crystal, symmetry, system, method, remark, result
Ba2InO3F, "P4/nmm, No. 129", (001) in-plane biaxial strain of -2%, PET-OMAD-S (machine-learned potential), -, "energy relative to the unstrained cell 6.832 meV/atom; mean in-plane stress, positive in tension -3.293 GPa"
Fe4Ni5, "I4/mmm, No. 139", -, EAM (force field), -, elastic constant C44 107.9 GPa; Poisson's ratio (Hill average) 0.324; longitudinal speed of sound in a polycrystal 5.101 km/s; transverse speed of sound in a polycrystal 2.604 km/s; elastic Debye temperature 387.7 K
LaScNi2Sn2, P-3m1, at 2 GPa, rev-vdW-DF2, -, volume 20 Å³/atom
CdCo3O4, P-4m2, -, MS1, not the ground state, energy of formation -1.1 eV/atom
Ga5Sb3Se3, Pmm2, -, r²SCAN+SOC, -, energy of formation -0.4 eV/atom
NiRhCu8, "P2/m, No. 10", -, DFT-PBEsol, without LO-TO splitting, top optical phonon 273 cm-1
Y6TeO12, "R-3, No. 148", -, mBEEF, -, theoretical smallest direct gap 3.580 eV
Rb2CuBr3Cl, "Amm2, No. 38", fixed Rb2AgBr3Cl cell, MS-B86bl, -, net moment 0.1 μB/atom
Ca2GeSe3, P-3m1, -, DFT-HSE06, -, energy of formation -1.5 eV/atom
MgZnSnO4, "Imma, No. 74", -, DD-r²SCANH+SOC, -, theoretical band gap 5.3 eV
LiIrTe2, "P-3m1, No. 164", "+4.5% shear, axes [11-20] and [1-100]", DFT-PBEsol, -, lowest optical phonon at the zone centre (negative if imaginary) 142.7 cm⁻¹
Hg2Sn4Se5Te, "P3m1, No. 156", -, DFT-r2SCAN, -, energy of formation -0.3 eV/atom
InGa2Al3As6, "P3m1, No. 156", "under biaxial strain of +4.5% in the (0001) plane, other dimensions fixed", DFT-r2SCAN, -, "energy relative to the unstrained cell 47.54 meV/atom; mean in-plane stress, positive in tension 6.436 GPa"
CsAgSe, "P63/mmc, No. 194", -, PET-MAD-S 1.6 (machine-learned potential), -, elastic constant C44 13.06 GPa; Poisson's ratio (Hill average) 0.268; longitudinal speed of sound in a polycrystal 3.048 km/s; transverse speed of sound in a polycrystal 1.716 km/s; elastic Debye temperature 177.9 K
Ge4SSe7, "P3m1, No. 156", -, DFT (LDA), -, density of states within about 0.4 eV of the Fermi level 0.437 states/eV per atom
Li2ThSnSe4, "P2/m, No. 10", -, PET-OMat-S+D3(BJ) (machine-learned potential), -, bulk modulus 42 GPa